{"formula": "Pb4 S5 Sn1(112̄0) surface", "sg": "R3̄m, rhombohedral", "case": "t_film = 8.3 Å", "xc": "DFT-PBEsol", "ionisation energy [eV]": 4.41}
{"formula": "Rb4Al5In", "sg": "Imm2", "xc": "TM", "remark": "doubtful: it includes the strain energy of another functional's geometry", "E_f [eV atom⁻¹]": 0.09}
{"formula": "Li1 S1 Se1 Tl1", "sg": "I2₁2₁2₁, orthorhombic", "xc": "DFT-r2SCAN", "calculated width of the largest electronic gap close to E_F [eV]": 1.351, "calculated energy of the lowest unoccupied state relative to the highest occupied state [eV]": 1.351}
{"formula": "Hf1 Ir5 Ta4(110) surface", "sg": "P4/mmm, tetragonal", "case": "t_film = 8.1 Å", "xc": "DFT-HSE06", "density of electronic states g(E) within roughly 0.2 eV on either side of the Fermi level [states/eV per atom]": 0.617}
{"formula": "ordered AuBr₀.₅I₀.₅", "sg": "P4₂cm, tetragonal", "case": "two-dimensional crystal, N = 4 layers", "xc": "HISS", "remark": "doubtful", "electron affinity χ [eV]": 2.65}
{"formula": "Co1 Fe2(101̄0) surface", "sg": "P3̄m1, trigonal", "case": "t_film = 13.7 Å", "xc": "DFT-PBEsol", "surface energy per unit area [J m⁻²]": 3.03}
{"formula": "Zr3PtCu2Al3", "sg": "P-62m", "case": "(10-10) surface, 5.7 Å film", "xc": "DFT-PBEsol", "surface energy per unit area [J m⁻²]": 2.32}
{"formula": "Sc3Hf4Zr4", "sg": "Immm", "case": "(110) surface, 7.7 Å film", "xc": "HSE03", "density of electronic states g(E) within roughly 0.2 eV on either side of the Fermi level [states/eV per atom]": 1.316}
{"formula": "orthorhombic magnesium germanium nitride", "case": "Mn on the Ge site (Mn_Ge), substituted fraction x = 1/8", "xc": "DFT-r2SCAN", "cell parameter a [Å]": 5.527, "b-axis lattice constant [Å]": 6.610, "length of lattice vector c [Å]": 5.144, "avg. dopant–NN distance (4 neighbors) [Å]": 1.870, "ΔV/V (per-atom volumes) [%]": 0.088}
{"formula": "NaMg2AlS4", "sg": "I-42m", "case": "neutral Mg-on-Na antisite, 64-atom cell, from the pure elements", "xc": "DFT-PBEsol", "remark": "doubtful", "ΔE_f [eV]": 1.61}
{"formula": "Ag7 Au3(001) surface", "sg": "C2/m, monoclinic", "case": "t_film = 14.3 Å", "xc": "DFT-r2SCAN", "remark": "doubtful", "density of electronic states g(E) within roughly 0.2 eV on either side of the Fermi level [states/eV per atom]": 0.301}
{"formula": "Bi1 Ge1 Na1 Te3", "sg": "P3m1, trigonal", "case": "neutral native Ge interstitial (Geᵢ), 24-atom supercell", "xc": "DFT-PBEsol", "calculated width of the largest electronic gap close to E_F [eV]": 0.255, "calculated energy of the lowest unoccupied state relative to the highest occupied state [eV]": 0.000}
{"formula": "ordered Sr₀.₅Ca₀.₅TiO₃(100) surface", "sg": "I4̄2m, tetragonal", "case": "t_film = 8.1 Å", "xc": "DFT-r2SCAN", "electron affinity χ [eV]": 3.56}
{"formula": "Pt2SnSb3", "sg": "Pm", "case": "neutral Sb vacancy (site 3 of 3), 24-atom cell", "xc": "DFT (LDA)", "density of electronic states g(E) within roughly 0.4 eV on either side of the Fermi level [states/eV per atom]": 0.401}
{"formula": "Al1 Fr2 Sb2", "sg": "C2/c, monoclinic", "case": "neutral Al-on-Sb antisite (Al_Sb), 30-atom supercell", "xc": "DFT-PBEsol", "remark": "doubtful: it relaxed to a cell whose proportions differ from the given one's by over 8%", "density of electronic states g(E) within roughly 0.4 eV on either side of the Fermi level [states/eV per atom]": 0.557}
{"formula": "At1 P1 Zn2(110) surface", "sg": "I4̄2d, tetragonal", "case": "t_film = 8.5 Å", "xc": "DFT-r2SCAN", "calculated minimum direct band gap [eV]": 2.448}